DFT results

According to r2SCAN+rVV10, the band of the C-H stretch of CH bonded to two C and Ru (5 modes per cell) at the reacting site before the step O-Ru(C5H5)(CO)2* + H2O → O-Ru(OH)(CO)2* + CpH (earlier: RuCpEt(CO)2 binds at O-H and loses Et as C2H6) on α-cristobalite SiO2(101) with 4.9 single silanols per nm² (1.6 nm² cell) (remark: such values missed their lab check in r2SCAN+rVV10) has a harmonic wavenumber (intensity-weighted mean) of 3241 cm-1, an anharmonic wavenumber (Morse estimate) of 3118 cm-1 and a harmonic wavenumber with D in place of H of 2409 cm-1.